gas-phase dissociative ionization e⁻ + SnMeBr3 → SnBr3⁺ + CH3 + 2 e⁻ by ωB97M-V//ωB97X-D3(BJ) (remark: not checked against measurements) -> 0 K thermochemical limit for the reaction 11.05 eV
zinc-blende boron phosphide, arsenic-on-boron substitution, defect charge +2, conc. 1E20 cm-3, temp. 300 K, relaxation-time approx., w/o free-carrier scattering by PBEsol (partly with r2SCAN force constants) + T-matrix and Boltzmann transport (remark: the same calculation in r2SCAN missed its lab check on dopants that give free carriers; from a small supercell, whose images affect the defect strongly) -> frequency below which phonons carry 50% of the heat 3.3 THz, mean free path below which phonons carry 50% of the heat 390 nm
titanium trialuminide (Al3Ti) (I4/mmm), randomly placed Ti atoms on Al sites, D0₂₂-type, defect concentration 16% on the aluminum sublattice, 12.0 per 100 sites overall by DFT-PBEsol -> minimum interatomic distance r_min for Ti-Ti pairs 2.69 Å, minimum interatomic distance r_min for Ti-Al pairs 2.66 Å, minimum interatomic distance r_min for Al-Al pairs 2.67 Å
reaction ZnH(NiPr2)(g) + e⁻ → ZnH⁻(g) + NiPr2(g) by B2GP-PLYP-D3(BJ)//ωB97X-D3(BJ) (remark: not checked against measurements) -> 0 K thermochemical limit for the reaction 2.44 eV
iridium (111) surface, bare before adsorption, with 7.9 × 10¹⁴ Cl atoms/cm² adsorbed, 0.76 nm² surface cell by rev-vdW-DF2//r2SCAN+rVV10 (remark: r2SCAN+rVV10 missed its lab check on level shifts) -> vacuum level relative to the Fermi level 5.97 eV, shift in work function (ΔΦ) caused by the surface modification 0.21 eV
fluorite-type cobalt disilicide, palladium-on-cobalt substitution by DFT (r2SCAN) (remark: not checked against measurements) -> isotropic elastic dipole (positive for lattice expansion) 10.2 eV
reaction Si(CH3)(N(C(CH3)(NCH3))(CH3))* → Me-amd* + SiCH3* on Ni(111), Me-amd: N,N'-dimethylacetamidinate by optB88-vdW//rev-vdW-DF2 (remark: the same calculation in rev-vdW-DF2 missed its lab check) -> reaction barrier measured from the adsorbed reactant 0.21 eV
gadolinium-doped Hf0.5Zr0.5O2 in the polar Pca2_1 phase, Gd on 6.25% of cation sites with compensating V_O on 1.56% of O sites, fully relaxed, single Hf15Zr15Gd2O63 SQS by DFT (LDA) (remark: not checked against measurements) -> unit-cell edge length a 5.213 Å, b-axis lattice parameter 5.015 Å, cell length c 5.045 Å
wurtzite AlN co-doped with Mg (8.33% of cation sites) and Si (8.33% of cation sites), (0001)-oriented film at +1% biaxial strain, single Al40Mg4Si4N48 special quasirandom structure by r2SCAN+rVV10 (remark: this method missed its lab check) -> thickness-mode electromechanical coupling coefficient kt² 9.2 %
an isolated pair of neutral C and Cs atoms, lowest electronic state found, the interaction energy over the bare nuclei's repulsion by scalar-relativistic r2SCAN (remark: not checked against measurements) -> screening function at an interatomic distance of 0.15 Å 0.338, screening function at an interatomic distance of 0.2 Å 0.261, screening function at an interatomic distance of 0.25 Å 0.202, screening function at an interatomic distance of 0.3 Å 0.160, screening function at an interatomic distance of 0.35 Å 0.130, screening function at an interatomic distance of 0.4 Å 0.108
AlN(0001), with NH2 on three in four of the top Al atoms and NH3 on the rest, carrying the product of Ru(tmm)(CO)3 → Ru(tmm)(CO)2* + CO, reaction Ru(tmm)(CO)2* + H2 → Ru(tmm)(CO)2(H2) (which leaves the surface), 1.00 nm² supercell by ωB97M-V//r2SCAN+rVV10 (remark: not checked against measurements; the polar slab has an unscreened field; the precursor's own reaction is doubtful) -> activation barrier relative to the adsorbed state 0.86 eV, transition-state energy referenced to the reactants at infinite separation 0.77 eV, reaction energy with the products still adsorbed, referenced to the separated reactants -0.08 eV, reaction energy between isolated reactants and isolated products 0.46 eV, energy of desorption of the volatile product 0.54 eV
hydroxylated monoclinic ZrO2(-111) surface (4.5 bridging OH/nm²), surface Zr atom (bonded to 6 O, and to Cl of the adsorbate; 1.6 Å below the adsorbate-free surface's top heavy atom) beside the adsorbed product of the step O-HfCl3* + H2O → O-HfCl2(OH)* + HCl (earlier: HfCl4 binds at O-H and loses Cl as HCl), coverage = 0.75/nm2 by PBEsol ΔSCF on r2SCAN+rVV10 geometries (remark: its lab check passed, but had no case like this; the product may have lower forms; less sure for a transition metal in a compound) -> Zr 3d5/2 core-level shift with respect to the substrate line -0.15 eV
gas-phase ion-pair formation e⁻ + AlEtCl2 → AlCl2⁻ + C2H5⁺ + e⁻ by r2SCAN-D4//ωB97X-D3(BJ) (remark: not checked against measurements) -> 0 K thermochemical limit for the reaction 9.22 eV
gaseous MoMe6, name: hexamethylmolybdenum by ωB97X-D3(BJ) -> Mo Hirshfeld charge 0.73 e, q_Hirshfeld per Me ligand -0.12 e
elementary step SiBr2I2* → SiBrI2* + Br* on the Si-terminated (210) surface of TiSi (cell with b < c < a) by harmonic transition-state theory on RPBE//rev-vdW-DF2 (remark: an earlier saddle may be higher; it probably has a faster way to split; the saddle is mainly another motion than the bond's breaking) -> log₁₀(k_−1/s⁻¹), reverse step, per site with θ = 1 for each reacting adsorbate, T = 300 °C 3.0, log10 of the reactive sticking coefficient at 300 °C -0.7
P4mm KNbO3(001) slab between two NiO2-terminated LaNiO3(001) electrodes held at the same potential, ferroelectric thickness 17 cation layers, KO terminal planes, cubic perovskite LaNiO3 contacts strained to match the film, ideally abrupt interfaces, one domain by r2SCAN+rVV10 (remark: not checked against measurements; carriers spilled into the film in r2SCAN+rVV10, so barriers and fields reflect a pinned band edge, not the interface) -> out-of-plane polarization at the film center normalized to the bulk value 76 %
aqueous GeH2(OH)-SnH3 + OH⁻ reaction (Ge–Sn cleavage, GeSn cluster model), direct mechanism with no adduct intermediate, 3 additional explicit waters, etchant concentration 1 mol/L by r2SCAN-D4/SMD//B3LYP-D4 (remark: this method missed its lab check) -> ΔG of the reactant complex vs. separated reactants (25 °C) 8.3 kJ mol⁻¹, ΔG(separated reactants → TS1) at 25 °C for Ge–Sn cleavage with Ge–O formation and H transfer 70.3 kJ mol⁻¹, Gibbs free energy change from the separated reactants to the bond-cleaved intermediate bearing a new group on the central atom at 25 °C 16.9 kJ mol⁻¹, Gibbs free energy change from the isolated reactants to the second transition state (hydrogen transfer) at 25 °C 58.6 kJ mol⁻¹, Gibbs energy ΔG of the post-reactive complex relative to the reactants at infinite separation (25 °C) 17.6 kJ mol⁻¹
N2 interstitial in melt-quenched amorphous InGaZnO4 (quench rate: 3 K/ps), site beside a cavity, molecular N2 when q = 0, no metal–N bond at either end, n-type limit with E_F at the CBM, vs. N2 gas by HISS (remark: a learned potential made the glass; not checked against measurements; without dispersion; one site in one model) -> formation energy in charge state 0 1.32 eV
bare W(110) surface, trimethylaluminium adsorbed on a full inhibitor layer of acetic acid (bound by AcOH → C2H3O2* + ½ H2; 7.4 per nm²), less one molecule per cell,, lateral cell area 1.48 nm², under 10 Pa of gas by transition-state theory on rev-vdW-DF2//r2SCAN+rVV10 (remark: not checked against measurements; a better pose may have been missed; the inhibitors move aside, over an unknown barrier; with estimated vibrations) -> log10 of the fractional coverage of physisorbed or chemisorbed intact molecules in equilibrium with the gas at 250 °C, not counting reactions -14.7
gaseous Ru(C6H6)2, name: bis(benzene)ruthenium by ωB97X-D3(BJ) -> distance from the Ru centre to the nearest ligand C atom 2.111 Å, maximum Ru–C distance (central atom to ligand) 2.999 Å, C6H6-Ru-C6H6 angle 165 degrees
non-crystalline In-Zn oxide of metal composition In:Zn = 1:3, O atom (of a hydroxyl; neighbours Zn at 2.00 Å (which has 4 O), Zn at 2.17 Å (4 O), In at 2.33 Å (4 O); H at 0.977 Å; 0.98 Å from the defect) at interstitial H (charge -1; as a hydroxyl; nearest metals Zn at 2.4 Å, Zn at 2.5 Å, Zn at 2.6 Å, Zn at 2.6 Å and Zn at 2.7 Å) by DFT (r2SCAN) (remark: such values missed their lab check; a learned potential made the glass; it may ionize in a larger cell; metals trap two of the electrons, and in HSE06 such forms are almost never as stable as charge +1) -> C_Q(¹⁷O) -5.69 MHz, electric field gradient asymmetry parameter 0.41
O-site N in amorphous In-Zn mixed oxide ([In]:[Zn] = 5:1), at an O site with original In–O bond lengths of 2.06, 2.13 and 2.24 Å by HSE06 (relaxed in HSE06) (remark: a learned potential made the glass; not checked against measurements, and a related check on crystals missed; one site in one model; includes a lasting rearrangement of the glass) -> (0/1+) donor level below the conduction band -0.20 eV, (1-/1+) transition level above the valence band 2.09 eV, (0/1+) donor level above the valence band 2.14 eV
gas-phase reaction Ru(CO)4(OH2) → Ru(CO)4 + H2O by a collision-limit estimate on CCSD(T)//PBE0-D3(BJ) (remark: not checked against measurements; at the collision or kT/h limit) -> upper bound on log10(k∞/s⁻¹) at 200 °C 13.0, upper bound on log10(k∞/s⁻¹) at 300 °C 13.1
the gas-phase dissociative electron attachment e⁻ + AlMeBr2 → AlBr2⁻ + CH3 by r2SCAN-D4//ωB97X-D3(BJ) (remark: not checked against measurements) -> 0 K thermochemical limit for the reaction 0.97 eV
B2 AuZn (Pm-3m) by DFT (r2SCAN) (remark: the lattice has imaginary phonons at 295 K in one or more functionals) -> lattice parameter along the a axis 3.149 Å; vs experimental value: a = 3.15 Å (β' cP2)
H2O2 on the OH/H-terminated Si0.5Ge0.5(100) surface (OH on each dimer's Si, H on its Ge, on alternate sides of the row), molecularly adsorbed at 0.82 per nm² by r2SCAN+rVV10 (remark: one random arrangement of the alloy; at best metastable, as a reacted form is lower in r2SCAN+rVV10) -> sum of the net atomic Bader charges over the adsorbate -0.04 e, change in vacuum level on adsorption 0.41 eV
bond-breaking step that turns adsorbed SiClI3 into adsorbed SiClI2 plus iodine adatom on Co/Si-terminated CoSi(100) by harmonic transition-state theory on r2SCAN+rVV10//rev-vdW-DF2 (remark: the same calculation in rev-vdW-DF2 missed its lab check on barriers; the slab's lower magnetic state isn't used) -> log₁₀(k_−1/s⁻¹), reverse step, per site with θ = 1 for each reacting adsorbate, T = 300 °C 6.3, log10 of the reactive sticking coefficient at 300 °C 0.0
pristine Ru(0001), surface Ru atom (bonded to 9 Ru, and to Cl and W of the adsorbate; 0.1 Å above the adsorbate-free surface's top heavy atom; one of 2 alike) beside reacted WCl5 (split into Cl3W (on Ru) and 2 × Cl (on Ru)), coverage = 0.99/nm2 by PBEsol ΔSCF on r2SCAN+rVV10 geometries (remark: its lab check passed, but had no case like this; other products may be lower) -> ruthenium 3d5/2 electron binding energy below the Fermi level after calibration against a single experimental peak 279.72 eV, Ru 3d5/2 core-level shift with respect to the substrate line -0.27 eV
substitutional Ag at the Ni site 0.5 Å below the Ni/Si-terminated NiSi(111) surface, indices refer to a cell with b < a < c by rev-vdW-DF2 (remark: this method missed its lab check on pure metals) -> reaction energy for substituting Ag for Ni, consuming solid Ag and forming ferromagnetic solid Ni 0.98 eV, segregation energy relative to the equivalent site 4.0 Å below the surface (negative if this site is favored) -1.32 eV
bond-breaking step that turns adsorbed HCO into adsorbed CO plus hydrogen adatom on Al/Sc-terminated Al3Sc(111) by rev-vdW-DF2 (remark: not checked against measurements) -> ΔE_r (each adsorbed species calculated separately) 0.20 eV
clean Cu(111) compared with amorphous SiO2 with an OH density of 4.1 nm⁻², initial uptake of tetraisopropoxohafnium after the inhibitor aniline (100 Pa; a layer with a one-molecule gap in each cell wherever it stays), precursor gas at 10 Pa by transition-state theory on rev-vdW-DF2//r2SCAN+rVV10 (no better than guessing on published processes) (remark: this method missed its lab check on sticking probabilities; first steps on ideal surfaces, not a film's selectivity; one patch of a glass that a learned potential made; the limits are for a further step that takes 1 s or no time; the slab has a lower form; this approach missed its lab check on selectivity; uptake on Cu(111) is rough) -> lower bound on the uptake rate on Cu(111) relative to that on SiO2 at 150 °C, as log10 -2.8, lower bound on the uptake rate on Cu(111) relative to that on SiO2 at 250 °C, as log10 -3.8, lower bound on the uptake rate on Cu(111) relative to that on SiO2 at 350 °C, as log10 -4.3, upper limit of log10 of the uptake rate on Cu(111) over that on SiO2 at 150 °C 0.0, upper limit of log10 of the uptake rate on Cu(111) over that on SiO2 at 250 °C -0.7, upper limit of log10 of the uptake rate on Cu(111) over that on SiO2 at 350 °C -1.6
CuAu-ordered GaAlAs2 (P-4m2), Y on Ga's site, an ordered alloy, with the pure elements as reservoirs by rev-vdW-DF2 with HSE06 band edges (remark: not checked against measurements) -> energy of defect formation with the Fermi level at the gap centre -0.28 eV, preferred defect charge q with the electron chemical potential at mid-gap 0.00 e